- stack of two identically oriented WS2 monolayers gliding from the AbA BcB to the AbA CaC arrangement, P_⊥ = 8 GPa, sites bottom → top, anions uppercase: rev-vdW-DF2 (remark: not checked against measurements) lattice constant (fixed at the lone layer's) 3.170 Å, change in the electrostatic potential step (vacuum above minus below) 297.6 mV, switchable 2D polarization (half the magnitude of the change in the vertical dipole per area) 1.317 pC/m, 2D elastic constant C11 of one layer 150.3 N/m, 2D elastic constant C12 of one layer 31.2 N/m
- 3-layer stack of GaS in AbbA BccB CbbC stacking, anion positions in capital letters, lowest atomic plane first: r2SCAN+rVV10 lattice constant (fixed at the lone layer's) 3.576 Å